BiSbTe2 in P3m1 by PBE+D3(BJ) -> volume 32 Å³ per atom
BiMnMoO₆ in C2, no. 5 by PBE+U -> largest spin moment on one atom 3.930 μB
W₆AlSiC₄ in P6̄m2, no. 187 by PET-MAD-S 1.6 (machine-learned potential) -> bulk modulus 257 GPa
delta-AuSn by PBE+rVV10L -> density of states within about 0.2 eV of the Fermi level 0.327 states/eV per atom, mean Fermi velocity 11.39 10⁵ m/s
Al₅As₄Sb in I4̄m2, no. 119, biaxially strained by +1% in the (001) plane by PBEsol -> lattice constant a 4.132 Å, lattice constant c 28.52 Å, density 3.795 g/cm³, mean distance to the nearest neighbour 2.497 Å, shortest distance from Al to its first shell of neighbours 2.482 Å, longest distance from Al to its first shell of neighbours 2.623 Å
Fe₂Co₃Ni₃ in Pmmm, no. 47 by SevenNet-0 (machine-learned potential) -> formation energy 0.0 eV per atom
GeSb₂S₄ in I4̄m2, no. 119 by LDA -> lowest optical phonon at the zone centre (negative if imaginary) -127.2 cm⁻¹
FeSi-type RuSi in P2₁3, no. 198 by PET-MAD-S 1.6 (machine-learned potential) -> longitudinal speed of sound in a polycrystal 5.588 km/s, transverse speed of sound in a polycrystal 2.923 km/s, elastic Debye temperature 412.8 K